Argon at an interstitial site in ordered Sc0.125Al0.875N in Cm (an ordered alloy) was studied in HSE06, where its d_min(Ar–Al), q = 0 equals 2.17 Å.